Calculated properties

crystal & symmetry & case & functional & remark & result \\
\hline
Sc4InN5 & R-3m & neutral N vacancy (site 1 of 3), 30-atom cell, from the pure elements & WC & doubtful: it includes the strain energy of another functional's geometry & formation energy 2.35 eV \\
phenacite-type Ge3N4(0001) & - & 7.7 Å film & LDA & doubtful: it includes the strain energy of another functional's geometry & surface energy 2.39 J/m² \\
MnFe2Co & P4mm & (110) surface, 5.9 Å film & PBEsol & - & magnetic moment 2.14 μB per atom \\
orthorhombic Cs2Pd2PtS4 & Fmmm & - & PET-MAD-S 1.6 (machine-learned potential) & - & transverse speed of sound in a polycrystal 1.381 km/s; elastic Debye temperature 153.1 K \\